[r2SCAN] GdNiIn2 (space group Cmcm), (010) surface, ending in Gd over 2 In: surface formation energy = 1.02 J/m^2